Q: What does G₀W₀@r²SCAN (with r²SCAN's spin-orbit coupling added) give for K$_{2}$LiGaAs$_{2}$ (No. 64)?
A: The calculated lowest direct G₀W₀ quasiparticle gap including SOC is 1.90 eV and the calculated direct QP gap minus fundamental QP gap (G_0W_0, SOC included) is 0.03 eV.